Simulation summary

crystal  space group  method  RPA energy difference (half-Heusler minus reference structure) [meV/atom]
MgCuAs  P4/nmm  the RPA on a second structure type (on r²SCAN's orbitals)  46